Simulation summary

- Sn₄CdZnCu₆O₁₂ in I4mm, No. 107: vdW-DF2 (remark: doubtful: it includes the strain energy of another functional's geometry) formation energy referenced to the P4mm phases of Cu₃CdSn₂O₆ and Cu₃ZnSn₂O₆ -20.20 meV/atom